Simulation summary

Crystal & Case & Theory & Remark & Result \\
\hline
bare Mo(110) & reaction MoF6 → MoF4* + F* + F* at a full inhibitor layer of ethanol (bound by EtOH → C2H5O* + ½ H2; 5.9 per nm²), less one molecule per cell,, 1.54 nm² cell & r2SCAN+rVV10 & the inhibitors move aside, over an unknown barrier; the reference layer relaxed to a lower form & Bader charge of the reacting F atom at the transition state -0.72 e \\
a-HfO$_{2}$ (F coverage: 6.7 nm⁻²) & reaction F* + Hf(NMe2)4 → NMe2* + HfF(NMe2)3 (Hf(NMe2)4 = tetrakis(dimethylamido)hafnium), 1.19 nm² periodic slab model & r2SCAN+rVV10 & crowded by its periodic images; one patch of a glass that a learned potential made; the slab has a lower form & Bader charge of the reacting F atom at the transition state -0.78 e; Bader charge of the reacting N atom at the transition state -1.27 e \\
bare W(110) & reaction WF6 → WF5* + F* at a full inhibitor layer of aniline (bound by aniline → C6H6N* + ½ H2; 2.7 per nm²), less one molecule per cell,, 1.48 nm² cell & r2SCAN+rVV10 & - & Bader charge of the reacting F atom at the transition state -0.74 e \\
amorphous Al2O3 with 7.2 F per nm² & reaction Ru(dmbd)(CO)3 → Ru(dmbd)(CO)2* + CO (Ru(dmbd)(CO)3 = tricarbonyl(2,3-dimethylbutadiene)ruthenium), 1.11 nm² cell & r2SCAN+rVV10 & one patch of a glass that a learned potential made; the slab has a lower form & Bader charge of the reacting F atom at the transition state -0.89 e; Bader charge of the reacting Ru atom at the transition state 0.91 e; Bader charge of the reacting C atom at the transition state 1.19 e \\